hexagonal PtZn3 (space group P-6m2, #187) was studied in MACE-MPA-0 (machine-learned potential), where its bulk modulus equals 92 GPa.
Within DFT-LDA, hexagonal YInCO (space group P63mc, #186) is found to have a formation energy of -1.3 eV per atom.